Computed values

| crystal | symmetry | case | functional | remark | result | expt. |
|---|---|---|---|---|---|---|
| amorphous Al0.9In0.1O1.29N0.14 on GaN | - | - | r2SCAN with hybrid band edges | a learned potential made the glass; this method failed a lab check: barrier for electrons | conduction band step from GaN to Al0.9In0.1O1.29N0.14 1.484 eV | - |
| P_Si substitutional defect at the interface between Al(001) and Si(001) | - | at a coverage of 1.69 × 10¹⁴ atoms cm⁻² | HSE | a lone dopant may differ; an idealized interface; the same calculation in r2SCAN failed its lab check | electron SBH 0.72 eV; p-type Schottky barrier height 0.43 eV | - |
| NbIr on 3C-SiC(001) | - | - | r2SCAN with HSE06 band edges | this method failed its lab check | Φ_Bn 0.76 eV; Φ_Bp 1.46 eV | - |
| tetragonal BaO2(001) on rhombohedral Ba3As2O8(01-12) | - | - | r2SCAN+rVV10 with HSE06 band edges | - | valence band step from Ba3As2O8 to BaO2 1.68 eV; conduction band step from Ba3As2O8 to BaO2 -0.73 eV | - |
| Im-3m Fe(100) on P63/m Si3N4(10-10) | - | - | r2SCAN+rVV10 | this method failed a lab check: work of separation | separation work 2.81 J/m² | - |
| Al2O3 covered by crystalline HfZrC2 | - | - | r2SCAN with HSE06 band edges | a learned potential made the glass; doubtful | Φ_Bp 3.775 eV | - |
| ZrTe2/GeSe monolayer junction | - | - | r2SCAN+rVV10 with HSE06 band edges | this method failed a lab check: a barrier's change between two contacts, against spectra | Φ_Bn 1.643 eV; Φ_Bp 0.227 eV | - |
| Cd(0001) bonded to Ta-ended CuAl2-structured Ta2B(001) | - | - | r2SCAN+rVV10 | - | ideal work of separation (W_sep) 2.57 J/m²; effective work of adhesion min(W_sep, 2γ_metal) 0.92 J/m²; equilibrium contact angle 0 deg; interfacial distance 2.53 angstrom | - |
| Pd(001) bonded to Ti-ended 312 MAX-structured Ti3AlC2(0001) | - | - | r2SCAN+rVV10 | - | interfacial distance 2.08 angstrom | - |
| film of orthorhombic GeSe(100) on monoclinic ZnWO4(010) | - | - | r2SCAN+rVV10 | - | separation work 0.36 J/m²; smallest cross-interface atomic separation 2.90 angstrom; dipole potential step across the interface -0.11 eV | - |
| cubic LaAlO3(100) on orthorhombic AlGaN2(100) [wurtzite (11-20)] | - | - | r2SCAN+rVV10 with HSE06 band edges | - | valence band step from AlGaN2 to LaAlO3 -1.91 eV; conduction band step from AlGaN2 to LaAlO3 -1.43 eV | - |
| GaN/Ga0.5625Al0.4375N heterostructure, strained to GaN (10−10) | - | - | HSE06+SOC | this method failed a lab check: barrier for holes | valence band step from Ga0.5625Al0.4375N to GaN 0.264 eV | - |
| PtCoO2/diamond(110) interface | - | - | r²SCAN | - | specific interfacial energy 3.17 J/m² | - |
| LaCu2/4H-SiC(0001) interface | - | - | r2SCAN with HSE06 band edges | this method failed its lab check | Φ_Bn 1.34 eV; Φ_Bp 1.79 eV | - |
| cubic ScAs(100)/cubic NaCl(100) interface | - | - | r2SCAN+rVV10 with HSE06 band edges | this method failed a lab check: a barrier's change between two metals on one substrate | Φ_Bn 1.79 eV; Φ_Bp 4.90 eV | - |
| Cd0.125Zn0.875O/ZnO on ZnO(0001) | - | - | HSE06+SOC | - | conduction band step from Cd0.125Zn0.875O to ZnO 0.277 eV; calculated bandgap of Cd0.125Zn0.875O 2.120 eV; calculated bandgap of ZnO 2.472 eV | - |
| CuInS2 | I-42d | - | dielectric-dependent hybrid r2SCAN | - | calculated E_g (with SOC) 1.18 eV | band gap 1.5 eV (chalcopyrite, 298 K) |
| ZrO2 covered by crystalline Ta, with 4.5 O/nm² at the interface | - | - | r²SCAN | a learned potential made the glass; this method failed its lab check | EWF 3.610 eV | - |
| HfSiO4 covered by crystalline Ta3NbC4, with 7 O/nm² at the interface | - | - | r²SCAN | a learned potential made the glass; this method failed its lab check | EWF 4.571 eV | - |
| NbC/GaN(000-1) interface | - | - | r2SCAN with HSE06 band edges | this method failed its lab check | Φ_Bn 0.94 eV; Φ_Bp 2.21 eV | - |
| Ga2O3/MoS2 monolayer gate stack | - | - | r2SCAN with hybrid band edges | a learned potential made the glass; this method failed its lab check | conduction band step from MoS2 to Ga2O3 0.221 eV; valence band step from Ga2O3 to MoS2 2.376 eV | - |
| film of antiperovskite Ti3AlN(100) on cubic TiW(100) [bcc (100)] | - | - | r2SCAN+rVV10 | - | separation work 3.24 J/m²; smallest cross-interface atomic separation 2.50 angstrom; ΔΦ (Ti3AlN relative to TiW) 0.47 eV | - |
| Pt(001) bonded to A-type sesquioxide-structured La2O3(0001) | - | - | r2SCAN+rVV10 | - | interfacial distance 1.97 angstrom | - |
| monoclinic Pt3Si(10-1)/tetragonal CuGaSe2(110) interface | - | - | r2SCAN+rVV10 with HSE06 band edges | this method failed a lab check: a barrier's change between two metals on one substrate | Φ_Bn 0.64 eV; Φ_Bp 0.73 eV | - |
| Au3Cu/AlGaAs2(001) interface | - | - | r²SCAN | - | specific interfacial energy 0.53 J/m² | - |
| hexagonal MoN(11-20)/hexagonal InGaO3(0001) interface | - | - | r2SCAN+rVV10 with HSE06 band edges | this method failed a lab check: a barrier's change between two metals on one substrate | Φ_Bn -0.33 eV; Φ_Bp 3.63 eV | - |
| CuZn/diamond(111) interface | - | - | r²SCAN | - | specific interfacial energy 3.48 J/m² | - |
| SiO2 covered by Hf3Ca | - | - | r²SCAN | a learned potential made the glass | EWF 3.025 eV; electrode work function (WF) after interface cleavage 2.656 eV; W_sep (unrelaxed) 2.814 J/m² | - |
| film of C15 LuIr2(111) on orthorhombic RuAs2(010) | - | - | r2SCAN+rVV10 | this method failed a lab check: work of separation | separation work 3.10 J/m² | - |
| film of cubic TiIr3(100) on cubic SnF3(100) | - | - | r2SCAN+rVV10 | this method failed a lab check: work of separation | separation work 1.33 J/m² | - |
| film of oP10-CrB4(001) on cubic BP(110) | - | - | r2SCAN+rVV10 | this method failed a lab check: work of separation | separation work 3.78 J/m² | - |
| film of cubic SrMnO3(111) on rhombohedral Sr3P2O8(0001) | - | - | r2SCAN+rVV10 | - | separation work 1.25 J/m²; smallest cross-interface atomic separation 2.50 angstrom; dipole potential step across the interface 0.86 eV | - |